Simulation summary

monoclinic Ru2SnSeS2 (space group Pc) by PBEsol → cell length a 6.128 Å, b-axis length 6.022 Å, cell parameter along the c axis 6.117 Å, D_calc 7.374 g/cm³, average nearest-neighbor distance ⟨d_NN⟩ 2.357 Å, conventional unit-cell parameter β 112.2 degrees